Calculated properties

transition-state theory on rev-vdW-DF2//r2SCAN+rVV10 gives the reaction [C6H5N]H* + HfCp(NMe2)3 → [C6H5N]Hf(C5H5)(NMe2)2* + HNMe2 (HfCp(NMe2)3 = (cyclopentadienyl)tris(dimethylamido)hafnium) at a full inhibitor layer of aniline (bound by aniline + OH* → C6H6N* + H2O; 4.2 per nm²), less one molecule per cell, on amorphous HfO2 with 6.7 OH per 100 Å² of surface (1.19 nm² cell, gas at 10 Pa) (remark: not checked against measurements; an unconfirmed saddle; one patch of a glass that a learned potential made; the separated products may be too high; with estimated vibrations) a log₁₀ of the net reaction rate per surface site (s⁻¹) at 150 °C, side reactions ignored of -21.4, a log₁₀ of the net reaction rate per surface site (s⁻¹) at 250 °C, side reactions ignored of -18.7 and a log₁₀ of the net reaction rate per surface site (s⁻¹) at 350 °C, side reactions ignored of -16.9.

transition-state theory on r2SCAN+rVV10 predicts that the reaction [C6H17N2Si]* + Mo(PhEt)2 → [C6H17N2Si]Mo(PhEt)* + PhEt (Mo(PhEt)2 = bis(ethylbenzene)molybdenum) at a full inhibitor layer of bis(dimethylamino)dimethylsilane (bound by SiMe2(NMe2)2 → SiC6H17N2* + ½ H2; 2.0 per nm²) on bare Mo(110) (1.54 nm² cell, gas at 10 Pa) (remark: not checked against measurements; a structure isn't fully relaxed; an unconfirmed saddle; with estimated vibrations) has a log₁₀ of the net reaction rate per surface site (s⁻¹) at 150 °C, side reactions ignored of -26.1, a log₁₀ of the net reaction rate per surface site (s⁻¹) at 250 °C, side reactions ignored of -20.9 and a log₁₀ of the net reaction rate per surface site (s⁻¹) at 350 °C, side reactions ignored of -17.3.

transition-state theory on ωB97M-V//r2SCAN+rVV10 predicts that the reaction HfCl4 → HfCl3* + Cl* on amorphous Al2O3 with 7.2 OH per 100 Å² of surface (1.11 nm² cell, gas at 10 Pa) (remark: r2SCAN+rVV10 missed its lab check on sticking probabilities; includes a surface proton's move; one patch of a glass that a learned potential made; other bonds change too; the product can fall back, so it assumes a further step that takes 1 s; the product is barely a minimum; the slab has a lower form) has a log₁₀ of the net reaction rate per surface site (s⁻¹) at 150 °C, side reactions ignored of -1.7, a log₁₀ of the net reaction rate per surface site (s⁻¹) at 250 °C, side reactions ignored of -1.4, a log₁₀ of the net reaction rate per surface site (s⁻¹) at 350 °C, side reactions ignored of -1.2 and a log₁₀ of the net reaction rate per surface site (s⁻¹) at 450 °C, side reactions ignored of -1.0.

transition-state theory on r2SCAN+rVV10 gives the reaction [C6H17N2Si]* + Ru(dmbd)(CO)3 → [C6H17N2Si]Ru(dmbd)(CO)2* + CO (Ru(dmbd)(CO)3 = tricarbonyl(2,3-dimethylbutadiene)ruthenium) at a full inhibitor layer of bis(dimethylamino)dimethylsilane (bound by SiMe2(NMe2)2 → SiC6H17N2* + ½ H2; 1.9 per nm²) on Ru(0001) (clean surface) (1.57 nm² cell, gas at 10 Pa) (remark: not checked against measurements; an unconfirmed saddle; with estimated vibrations) a log₁₀ of the net reaction rate per surface site (s⁻¹) at 150 °C, side reactions ignored of -15.9, a log₁₀ of the net reaction rate per surface site (s⁻¹) at 250 °C, side reactions ignored of -13.4 and a log₁₀ of the net reaction rate per surface site (s⁻¹) at 350 °C, side reactions ignored of -11.7.

transition-state theory on rev-vdW-DF2//r2SCAN+rVV10 predicts that the reaction Ru(EtCp)2 → C14H17Ru* + H* (by C-H scission; Ru(EtCp)2 = bis(ethylcyclopentadienyl)ruthenium) at a full inhibitor layer of butylphosphonic acid (bound by BuPO3H2 → PC4H10O3* + ½ H2; 5.4 per nm²), less one molecule per cell, on bare Cu(111) (1.48 nm² cell, gas at 10 Pa) (remark: not checked against measurements; an unconfirmed saddle; assumes that the H is carried off; the inhibitors move aside, over an unknown barrier; the reference layer relaxed to a lower form; with estimated vibrations) has a log₁₀ of the net reaction rate per surface site (s⁻¹) at 150 °C, side reactions ignored of -29.2, a log₁₀ of the net reaction rate per surface site (s⁻¹) at 250 °C, side reactions ignored of -23.7 and a log₁₀ of the net reaction rate per surface site (s⁻¹) at 350 °C, side reactions ignored of -20.0.

transition-state theory on ωB97M-V//r2SCAN+rVV10 predicts that the reaction [C2H3O2]* + HfCp(OMe)3 → OMe* + [C2H3O2]Hf(C5H5)(OMe)2 (HfCp(OMe)3 = (cyclopentadienyl)trimethoxohafnium) at a full inhibitor layer of acetic acid (bound by AcOH + NH2* → C2H3O2* + NH3; 4.3 per nm²) on non-crystalline Si3N4 with 4.3 surface NH2 and 4.3 surface NH per square nanometer (1.16 nm² cell, gas at 10 Pa) (remark: not checked against measurements; a higher saddle may lie on the way; from a constrained structure, not a true saddle; its edge-sharing tetrahedra may be unusually reactive; one patch of a glass that a learned potential made; the by-product is still bonded; the slab has a lower form; with estimated vibrations) has a log₁₀ of the net reaction rate per surface site (s⁻¹) at 150 °C, side reactions ignored of -11.9, a log₁₀ of the net reaction rate per surface site (s⁻¹) at 250 °C, side reactions ignored of -11.0 and a log₁₀ of the net reaction rate per surface site (s⁻¹) at 350 °C, side reactions ignored of -10.3.

transition-state theory on rev-vdW-DF2//r2SCAN+rVV10 gives the reaction Mo(NtBu)2(NMe2)2 → Mo(NtBu)2(NMe2)* + NMe2* (Mo(NtBu)2(NMe2)2 = bis(tert-butylimido)bis(dimethylamido)molybdenum) at a full inhibitor layer of ethanol (bound by EtOH → C2H5O* + ½ H2; 6.7 per nm²), less one molecule per cell, on W(110) (clean surface) (1.48 nm² cell, gas at 10 Pa) (remark: not checked against measurements; a product has no bond to the surface, and might desorb; its electronic state is in doubt; the product can fall back, so it assumes a further step that takes 1 s; the reference layer relaxed to a lower form; with estimated vibrations) a log₁₀ of the net reaction rate per surface site (s⁻¹) at 150 °C, side reactions ignored of -34.6, a log₁₀ of the net reaction rate per surface site (s⁻¹) at 250 °C, side reactions ignored of -29.3 and a log₁₀ of the net reaction rate per surface site (s⁻¹) at 350 °C, side reactions ignored of -26.6.

transition-state theory on optB88-vdW//r2SCAN+rVV10 gives the reaction Ru(chd)(CO)3 → Ru(chd)(CO)2* + CO* (Ru(chd)(CO)3 = tricarbonyl(1,3-cyclohexadiene)ruthenium) at a full inhibitor layer of butanethiol (bound by BuSH → C4H9S* + ½ H2; 5.6 per nm²), less one molecule per cell, on bare TiN(100) slab (1.78 nm² cell, gas at 10 Pa) (remark: not checked against measurements; an upper limit; from a constrained structure, not a true saddle; the final products' energy is unknown; the inhibitors move aside, over an unknown barrier; the reference layer relaxed to a lower form; the true top may be higher; with estimated vibrations) a log₁₀ of the net reaction rate per surface site (s⁻¹) at 150 °C, side reactions ignored of -25.5, a log₁₀ of the net reaction rate per surface site (s⁻¹) at 250 °C, side reactions ignored of -21.2 and a log₁₀ of the net reaction rate per surface site (s⁻¹) at 350 °C, side reactions ignored of -18.2.

transition-state theory on rev-vdW-DF2//r2SCAN+rVV10 predicts that the reaction O-H* + MoO2Cl2 → O-MoO2Cl* + HCl at a full inhibitor layer of 3-hexyne (bound by hexyne + H* → C6H11*; 2.7 per nm²), less one molecule per cell, on amorphous MoO3 with 4.1 OH per nm² (a model of molybdenum's native oxide) (1.46 nm² cell, gas at 10 Pa) (remark: not checked against measurements; from a constrained structure, not a true saddle; one patch of a glass that a learned potential made; the products lie above the transition state; with estimated vibrations) has a log₁₀ of the net reaction rate per surface site (s⁻¹) at 250 °C, side reactions ignored of -2.5, a log₁₀ of the net reaction rate per surface site (s⁻¹) at 400 °C, side reactions ignored of -2.2 and a log₁₀ of the net reaction rate per surface site (s⁻¹) at 550 °C, side reactions ignored of -1.9.

transition-state theory on rev-vdW-DF2//r2SCAN+rVV10 predicts that the reaction Si-H* + MoO2Cl2 → Si-Cl* + MoHO2Cl on 4H-SiC(0001) with 1 ML of H (one atop each surface Si) (0.98 nm² cell, gas at 10 Pa) (remark: this method missed its lab check on sticking probabilities; on the hexagonally stacked one of this polytype's two terraces; with estimated vibrations) has a log₁₀ of the net reaction rate per surface site (s⁻¹) at 150 °C, side reactions ignored of -16.8, a log₁₀ of the net reaction rate per surface site (s⁻¹) at 250 °C, side reactions ignored of -13.7, a log₁₀ of the net reaction rate per surface site (s⁻¹) at 350 °C, side reactions ignored of -11.6 and a log₁₀ of the net reaction rate per surface site (s⁻¹) at 450 °C, side reactions ignored of -10.1.

transition-state theory on optB88-vdW//r2SCAN+rVV10 gives the reaction C5H13O2Si* + H2 → C5H14O2Si + H* at a full inhibitor layer of trimethoxy(propyl)silane (bound by Si(nPr)(OMe)3 + H* → SiC5H13O2* + CH4O; 2.8 per nm²) on amorphous SiO2 with 4.1 OH per nm² (1.45 nm² cell, gas at 10 Pa) (remark: r2SCAN+rVV10 missed its lab check on layers' densities and losses; one patch of a glass that a learned potential made; the loss may only thin the layer; the slab has a lower form) a log₁₀ of the net reaction rate per surface site (s⁻¹) at 150 °C, side reactions ignored of -29.2, a log₁₀ of the net reaction rate per surface site (s⁻¹) at 250 °C, side reactions ignored of -23.2, a log₁₀ of the net reaction rate per surface site (s⁻¹) at 350 °C, side reactions ignored of -19.2 and a log₁₀ of the net reaction rate per surface site (s⁻¹) at 450 °C, side reactions ignored of -16.3.

transition-state theory on ωB97M-V//r2SCAN+rVV10 gives the reaction Ge-H* + BCl3 → Ge-Cl* + BHCl2 on Si0.5Ge0.5(100)-2×1 surface with one hydrogen atom bonded to each end of every dimer (1.22 nm² cell, gas at 10 Pa) (remark: r2SCAN+rVV10 missed its lab check on sticking probabilities; one random arrangement of the alloy) a log₁₀ of the net reaction rate per surface site (s⁻¹) at 150 °C, side reactions ignored of -3.7, a log₁₀ of the net reaction rate per surface site (s⁻¹) at 250 °C, side reactions ignored of -2.9, a log₁₀ of the net reaction rate per surface site (s⁻¹) at 350 °C, side reactions ignored of -2.4 and a log₁₀ of the net reaction rate per surface site (s⁻¹) at 450 °C, side reactions ignored of -2.0.

transition-state theory on r2SCAN+rVV10 predicts that the reaction MoCl5 → MoCl4* + Cl* at a full inhibitor layer of acetylacetone (enol) (bound by Hacac → C5H7O2* + H*; 2.6 per nm²), less one molecule per cell, on bare C54-TiSi2(001) (1.57 nm² cell, gas at 10 Pa) (remark: not checked against measurements; from a constrained structure, not a true saddle; other bonds change too; the inhibitors move aside, over an unknown barrier; the product can fall back, so it assumes a further step that takes 1 s; the slab has a lower form; with estimated vibrations) has a log₁₀ of the net reaction rate per surface site (s⁻¹) at 250 °C, side reactions ignored of 3.9, a log₁₀ of the net reaction rate per surface site (s⁻¹) at 400 °C, side reactions ignored of 3.5 and a log₁₀ of the net reaction rate per surface site (s⁻¹) at 550 °C, side reactions ignored of 3.3.

transition-state theory on HSE06-D3(BJ)//r2SCAN+rVV10 gives the reaction O-H* + MoO2Cl2 → O-MoO2Cl* + HCl at a full inhibitor layer of (dimethylamino)trimethylsilane (bound by SiMe3(NMe2) + H* → SiC3H9* + C2H7N; 3.9 per nm²) on amorphous Ta2O5 with 4.7 OH per nm² (1.27 nm² cell, gas at 10 Pa) (remark: not checked against measurements; from a constrained structure, not a true saddle; one patch of a glass that a learned potential made; the constraint may raise the top; the slab has a lower form; the true top may be higher; with estimated vibrations) a log₁₀ of the net reaction rate per surface site (s⁻¹) at 250 °C, side reactions ignored of -21.5, a log₁₀ of the net reaction rate per surface site (s⁻¹) at 400 °C, side reactions ignored of -17.1 and a log₁₀ of the net reaction rate per surface site (s⁻¹) at 550 °C, side reactions ignored of -14.3.

transition-state theory on HSE06-D3(BJ)//r2SCAN+rVV10 gives the reaction O-H* + MoCl5 → O-MoCl4* + HCl at a full inhibitor layer of 3-hexyne (bound by hexyne + H* → C6H11*; 2.7 per nm²), less one molecule per cell, on amorphous TiO2 with 4.1 OH per 100 Å² of surface (1.46 nm² cell, gas at 10 Pa) (remark: not checked against measurements; an unconfirmed saddle; its electronic state is in doubt; one patch of a glass that a learned potential made; the separated products may be too high; with estimated vibrations) a log₁₀ of the net reaction rate per surface site (s⁻¹) at 250 °C, side reactions ignored of 2.6, a log₁₀ of the net reaction rate per surface site (s⁻¹) at 400 °C, side reactions ignored of 2.7 and a log₁₀ of the net reaction rate per surface site (s⁻¹) at 550 °C, side reactions ignored of 2.3.

transition-state theory on HSE06-D3(BJ)//r2SCAN+rVV10 predicts that the reaction C4H12NOSi* + H* → C4H13NOSi at a full inhibitor layer of bis(dimethylamino)dimethylsilane (bound by SiMe2(NMe2)2 + H* → SiC4H12N* + C2H7N; 2.3 per nm²) on hydroxylated monoclinic ZrO2 (-111) surface with a bridging OH density of 4.5 nm⁻² (1.33 nm² cell) (remark: r2SCAN+rVV10 missed its lab check on layers' densities and losses) has a log₁₀ of the net reaction rate per surface site (s⁻¹) at 150 °C, side reactions ignored of -10.2, a log₁₀ of the net reaction rate per surface site (s⁻¹) at 250 °C, side reactions ignored of -4.3, a log₁₀ of the net reaction rate per surface site (s⁻¹) at 350 °C, side reactions ignored of -0.3 and a log₁₀ of the net reaction rate per surface site (s⁻¹) at 450 °C, side reactions ignored of 2.5.